{"compound": "Re4/W(110)", "system": "lowest heaped or upright form", "method": "r²SCAN+rVV10", "r_min(Re-Re) within the cluster [Å]": 2.40, "shortest distance to a surface W atom [Å]": 2.46, "sum of the Bader charges of the cluster atoms [e]": -0.97, "cluster net spin magnetic moment from Hirshfeld analysis [μ_B]": 0.0, "cluster–substrate binding energy excluding the relaxation of the detached cluster (positive = bound) [eV]": 16.36}